- Na3Cu2As2 (space group No. 6): DFT-r2SCAN density 3.50 g/cm³, energy above competing phases 141 meV/atom, cohesive energy 2.68 eV/atom, states at Fermi level 0.55 per eV per atom
- PtBrCl (space group No. 8): r2SCAN+D4 density 6.76 g/cm³
- Ba2LuWO6 (space group Fm-3m): DFT-r2SCAN density 8.34 g/cm³, energy above competing phases 14 meV/atom, cohesive energy 6.45 eV/atom
- KVO2 (space group No. 122): DFT-PBEsol density 3.33 g/cm³, states at Fermi level 0.28 per eV per atom
- Ni2In-type Mg2Si: DFT-PBE density 2.25 g/cm³, energy above competing phases 156 meV/atom, cohesive energy 2.52 eV/atom, states at Fermi level 0.33 per eV per atom [expt.: Mg2Si (antifluorite, Fm-3m): density = 1.99 g/cm³]
- K2TiP2 (space group No. 122): DFT-r2SCAN density 2.28 g/cm³, energy above competing phases 128 meV/atom, cohesive energy 3.34 eV/atom
- Ba2MnTcO6 (space group No. 187): r2SCAN+U density 6.08 g/cm³, energy above competing phases 53 meV/atom
- LaCo2AsN (space group No. 63): DFT-r2SCAN density 7.85 g/cm³, cohesive energy 4.95 eV/atom, states at Fermi level 0.53 per eV per atom
- CuMn2F6 (space group No. 2): r2SCAN+U density 4.23 g/cm³, energy above competing phases 0 meV/atom
- LiCr2F6 (space group C2/c): DFT-r2SCAN density 3.78 g/cm³, energy above competing phases 17 meV/atom, cohesive energy 4.53 eV/atom
- BiBO3 (space group No. 167): DFT-r2SCAN density 6.81 g/cm³, energy above competing phases 16 meV/atom, cohesive energy 5.34 eV/atom
- Tl4SnSe3S (space group P-1): r2SCAN+rVV10 density 7.28 g/cm³, energy above competing phases 10 meV/atom, cohesive energy 3.15 eV/atom
- CaCo2O4 (space group No. 59): r2SCAN+U density 4.93 g/cm³, energy above competing phases -37 meV/atom
- Mn2CrF6 (space group No. 14): r2SCAN+U density 3.91 g/cm³, energy above competing phases 22 meV/atom
- Ra2CoPoO6 (space group No. 225): r2SCAN+U density 9.08 g/cm³, energy above competing phases 23 meV/atom, states at Fermi level 0.02 per eV per atom
- Zn3FeTeSe3 (space group No. 25): DFT-r2SCAN density 5.31 g/cm³, energy above competing phases 65 meV/atom, cohesive energy 2.97 eV/atom
- KMnO4 (space group No. 88), nonmagnetic calculation: DFT-PBE density 2.54 g/cm³, cohesive energy 4.43 eV/atom [expt.: KMnO4 (Pnma): density = 2.7 g/cm³ (given as specific gravity), cohesive energy = 3.8068 eV per atom (enthalpy of atomisation at 298.15 K)]
- Os3As4Te2 (space group No. 14): r2SCAN+rVV10 density 11.00 g/cm³, cohesive energy 5.06 eV/atom
- Li6NIBr2 (space group C2/m): DFT-r2SCAN density 2.85 g/cm³, energy above competing phases 18 meV/atom, cohesive energy 2.97 eV/atom
- Cs2PtBr5 (space group No. 123): r2SCAN+rVV10 density 4.88 g/cm³, energy above competing phases 36 meV/atom, cohesive energy 3.15 eV/atom, states at Fermi level 0.05 per eV per atom
- Cu2HgS2 (space group No. 5): DFT-r2SCAN density 6.59 g/cm³, cohesive energy 3.03 eV/atom
- Sr2YRuO6 (space group No. 1): DFT-r2SCAN density 5.55 g/cm³, energy above competing phases 72 meV/atom, cohesive energy 5.77 eV/atom
- Ni2FeSe4 (space group No. 121): DFT-r2SCAN density 5.25 g/cm³, energy above competing phases 120 meV/atom, cohesive energy 3.70 eV/atom, states at Fermi level 0.52 per eV per atom
- PbBiO2F (space group Pnma): r2SCAN+rVV10 density 8.62 g/cm³, energy above competing phases 40 meV/atom, cohesive energy 4.12 eV/atom
- Li4Al3F13 (space group No. 215): DFT-PBE density 1.09 g/cm³, energy above competing phases 83 meV/atom, cohesive energy 4.83 eV/atom
- VMo3H4 (space group No. 194), nonmagnetic calculation: DFT-r2SCAN density 8.41 g/cm³, cohesive energy 3.88 eV/atom, states at Fermi level 0.65 per eV per atom
- La2Al3I12Cl3 (space group No. 146): DFT-r2SCAN density 2.57 g/cm³, energy above competing phases 21 meV/atom, cohesive energy 3.25 eV/atom
- Cs2CrMoCl6 (space group No. 2): r2SCAN+U density 3.43 g/cm³, energy above competing phases 64 meV/atom
- TiNb3 (space group No. 225): DFT-PBE density 7.60 g/cm³, energy above competing phases 38 meV/atom, cohesive energy 6.52 eV/atom, states at Fermi level 2.01 per eV per atom
- Li2La3O(BO3)3 (space group No. 8): DFT-r2SCAN density 4.41 g/cm³, energy above competing phases 89 meV/atom, cohesive energy 6.49 eV/atom
- SrAu3Ge (space group No. 129): DFT-r2SCAN density 11.27 g/cm³, energy above competing phases -26 meV/atom, cohesive energy 3.74 eV/atom, states at Fermi level 0.43 per eV per atom
- Ni2MnGeO6 (space group No. 12): r2SCAN+rVV10 density 5.73 g/cm³, energy above competing phases 184 meV/atom, cohesive energy 4.99 eV/atom